Calculated properties

According to r²SCAN, Br segregant at the Σ3 (111)[11̄0] STGB in bcc Mo (most energetically favourable site, 1 impurity atom per 0.69 nm²) has a d_min(Br-Mo) at the Br solute of 2.68 Å, a Bader charge of solute Br of -0.65 e and a V_Voronoi of the Br solute of 19.2 Å³.